hybrid DFT (HSE06) gives monoclinic Na3In3Se4S2 (space group C2/m) a computed energy band gap of 2.2 eV.
hybrid DFT (HSE06) gives tetragonal Ti2PdNi3Al2 (space group P-4m2) a computed energy band gap of 0.0 eV.
DD-r2SCANH predicts that tetragonal Ga3P2As (space group I-4m2) has a computed energy band gap of 2.2 eV.
DFT (r2SCAN) predicts that monoclinic AuIn (space group P2_1/m) has a computed energy band gap of 0.0 eV. Experimentally, AuIn (phase not stated) has a band gap of 0 eV (a metal, no gap).
HISS predicts that L21 TiPd2In has a computed energy band gap of 0.0 eV.
HISS predicts that hexagonal PtRh (space group P-6m2) has a computed energy band gap of 0.0 eV.
DFT (r2SCAN) gives orthorhombic RbKAu2SeS (space group Amm2) a computed energy band gap of 2.2 eV.
r2SCAN0 gives cubic Ba2AlBiO6 (space group Fm-3m) a computed energy band gap of 2.5 eV.
revTPSS gives Y2CuSn (space group P4/mmm) a computed energy band gap of 0.0 eV.
r2SCAN+SOC predicts that rhombohedral HfSH2 (space group R3m) has a computed energy band gap of 0.6 eV.
HSEsol gives trigonal TiSeTe (space group P-3m1) a computed energy band gap of 0.0 eV.
DFT (LDA) predicts that tetragonal Ta5Pt2 (space group I4/mmm) has a computed energy band gap of 0.0 eV.